Calculated properties

## MnRhCoSi [F4̄3m], -2% isotropic strain within the (001) plane
MACE-MPA-0 (machine-learned potential) results
energy relative to the unstrained cell: 4.852 meV/atom
mean in-plane stress, positive in tension: -2.882 GPa

## CH₃F₂NOS [P1̄], at 0.5 gigapascals
r2SCAN+D3(BJ) results
longest distance from O to its first shell of neighbours: 1.415 Å
change in volume: -4.343 %